First-principles data

Within a dielectric-dependent hybrid + spin-orbit coupling, the BaSnO₃/BaₓPb₁₋ₓHfO₃ (x = 0.5) interface (substrate: BaSnO₃(001)) (remark: this method failed a lab check: barrier for electrons) is found to have a ΔEc (second layer relative to the first layer) of 2.32 eV.

the InₓGa₁₋ₓAs (x = 0.4375)/AlₓGa₁₋ₓAs (x = 0.4375) interface (substrate: GaAs(110)) was studied in HSE06 + spin-orbit coupling, where its ΔEc (second layer relative to the first layer) equals 0.656 eV, its ΔEv (first layer relative to the second layer) equals 0.462 eV, its calculated band gap Eg of the first layer equals 0.804 eV and its calculated band gap Eg of the second layer equals 1.92 eV.

Within HSE06 + spin-orbit coupling, the In₀.₃₇₅Ga₀.₆₂₅As₀.₁₂₅Sb₀.₈₇₅/Al₀.₅Ga₀.₅As₀.₀₆₂₅Sb₀.₉₃₇₅ interface (substrate: GaSb(001)) is found to have a ΔEc (second layer relative to the first layer) of 0.622 eV, a ΔEv (first layer relative to the second layer) of 0.285 eV, a calculated band gap Eg of the first layer of 0.300 eV and a calculated band gap Eg of the second layer of 1.21 eV.

Within HSE06 + spin-orbit coupling, the Si₁₋ₓGeₓ (x = 0.15625)/Ge interface (substrate: Si₀.₇₅Ge₀.₂₅(001)) is found to have a ΔEc (second layer relative to the first layer) of 0.420 eV, a ΔEv (first layer relative to the second layer) of -0.846 eV, a calculated band gap Eg of the first layer of 1.01 eV and a calculated band gap Eg of the second layer of 0.583 eV.

the MgSe/GaAs₁₋ₓSbₓ (x = 0.75) interface (substrate: InP(110)) was studied in HSE06 + spin-orbit coupling (remark: this method failed a lab check: barrier for electrons), where its ΔEc (second layer relative to the first layer) equals -0.265 eV.

Within HSE06 + spin-orbit coupling, the Si₁₋ₓGeₓ (x = 0.15625)/Si₁₋ₓGeₓ (x = 0.4375) interface (substrate: Si₀.₇₅Ge₀.₂₅(110)) is found to have a ΔEc (second layer relative to the first layer) of 0.119 eV, a ΔEv (first layer relative to the second layer) of -0.261 eV, a calculated band gap Eg of the first layer of 1.05 eV and a calculated band gap Eg of the second layer of 0.911 eV.

Within HSE06 + spin-orbit coupling, the InₓGa₁₋ₓAs (x = 0.5625)/Al₀.₅₆₂₅Ga₀.₄₃₇₅As₀.₁₂₅Sb₀.₈₇₅ interface (substrate: InP(001)) is found to have a ΔEc (second layer relative to the first layer) of 0.945 eV, a ΔEv (first layer relative to the second layer) of -0.514 eV, a calculated band gap Eg of the first layer of 0.601 eV and a calculated band gap Eg of the second layer of 1.03 eV.

Within a dielectric-dependent hybrid + spin-orbit coupling, PbSnO3/K0.5Na0.5SbO3 on KTaO3(001) (remark: this method failed a lab check: barrier for electrons) is found to have a ΔEc (second layer relative to the first layer) of -2.16 eV.